{"formula": "hexagonal AgAl intermetallic", "sg": "P-6m2", "case": "(11-20) face, 5.8 Å thick film", "xc": "GGA-PBEsol", "surface energy γ [J/m2]": 1.05}
{"formula": "monoclinic ordered Hf1.5Zr1.5N2O3", "sg": "Cm", "case": "vanadium-for-hafnium substitution (site 3 of 3), x_V = 11.1%", "xc": "r2SCAN meta-GGA", "net spin magnetisation per cell [Bohr magnetons]": 1, "maximum local spin moment [Bohr magnetons]": 0.837}
{"formula": "β-titanium(III) chloride", "case": "neutral titanium self-interstitial, Ti-rich limit, 24-atom supercell", "xc": "PBE+D3(BJ)", "E_f [eV]": 0.32}
{"formula": "orthorhombic TaMo intermetallic", "sg": "Cmmm", "case": "(010) face, 13.8 Å thick film", "xc": "GGA-PBEsol", "calculated energy gap [eV]": 0.00}
{"formula": "In", "sg": "P63/mmc", "case": "(0001) surface, 19.4 Å film", "xc": "revPBE", "remark": "doubtful: it includes the strain energy of another functional's geometry", "surface energy γ [J/m2]": 0.27, "observed": "In (I4/mmm): mean surface energy = 0.674 J/m² (high temperature, near melting point)"}
{"formula": "monoclinic ordered TiGe0.5Si1.5(100) surface", "sg": "C2", "case": "4.2 Å thick film", "xc": "r2SCAN meta-GGA", "surface energy γ [J/m2]": 1.49}
{"formula": "rutile vanadium(IV) oxide", "xc": "GGA-PBE", "density of states within about 0.2 eV of the Fermi energy [states/eV per atom]": 0.511, "near-E_F spin polarization [%]": 96.63, "maximum local spin moment [Bohr magnetons]": 1.051}
{"formula": "hexagonal Sn2SbBr", "sg": "P-6m2", "xc": "PET-OMAD-S (machine-learned potential)", "mean atomic volume [Å³/atom]": 30.8}
{"formula": "cubic Mo12IrRhNi2 intermetallic", "sg": "Fm-3", "xc": "GGA-PBEsol", "remark": "doubtful: it includes the strain energy of another functional's geometry", "enthalpy of mixing ΔH_mix from the Pm-3 end members Mo6IrNi and Mo6RhNi [meV atom⁻¹]": -0.506}
{"formula": "trigonal Al2Cu intermetallic", "sg": "P-3m1", "case": "manganese-for-copper substitution, substituted fraction x = 1/9", "xc": "GGA-PBEsol", "density of states within about 0.4 eV of the Fermi energy [states/eV per atom]": 0.348, "near-E_F spin polarization [%]": -21.28, "net spin magnetisation per cell [Bohr magnetons]": 2.442, "maximum local spin moment [Bohr magnetons]": 2.434}
{"formula": "GaSe (gallium(II) selenide)", "case": "two-dimensional structure", "xc": "PBE0@PBE", "calculated widest DOS gap near the Fermi level E_F [eV]": 3.506, "calculated HOMO-LUMO energy gap ΔE_HL [eV]": 3.506}
{"formula": "rhombohedral Zr3CN", "sg": "R-3", "xc": "r2SCAN meta-GGA", "density of states within about 0.4 eV of the Fermi energy [states/eV per atom]": 0.576}
{"formula": "rhombohedral CoMn intermetallic", "sg": "R-3m", "case": "(10-10) face, 3.5 Å thick film", "xc": "GGA-PBEsol", "remark": "doubtful", "surface energy γ [J/m2]": 3.47}
{"formula": "TaN", "sg": "P63/mmc", "case": "(10-10) surface, 7.6 Å film", "xc": "DFT-LDA", "calculated energy gap [eV]": 0.00, "observed": "bulk TaN (ε, hexagonal B35): band gap = 0 eV (a metal, no gap)"}
{"formula": "monoclinic SnHgSe2 (tin mercury selenide)", "sg": "Cm", "case": "two-dimensional structure, N = 4 layers", "xc": "PBE+D3(BJ)", "VBM depth below vacuum [eV]": 5.41}
{"formula": "monoclinic ZrTi5N6 (zirconium titanium nitride)", "sg": "C2/m", "case": "(010) face, 9.2 Å thick film", "xc": "GGA-PBE", "work function [eV]": 3.17}